DFT results

## reaction Ru(tmm)(CO)2* → Ru(tmm)(CO)* + CO* on Ru(10-15), tmm: trimethylenemethane
rev-vdW-DF2 results
TS Ru···C distance (bond cleavage): 2.27 angstrom
imaginary frequency of the transition state (magnitude, rigid slab): 146 cm^-1
Bader charge on the adsorbate in the transition state (net): -0.92 e
ZPE difference between transition state and initial state: 0.00 eV

## reaction Ru(Me-amd)(CO)* → Ru(Me-amd)* + CO* on Al-terminated RuAl(100), Me-amd: N,N'-dimethylacetamidinate
rev-vdW-DF2 results
TS Ru···C distance (bond cleavage): 3.30 angstrom
imaginary frequency of the transition state (magnitude, rigid slab): 52 cm^-1
Bader charge on the adsorbate in the transition state (net): -2.62 e
ZPE difference between transition state and initial state: -0.06 eV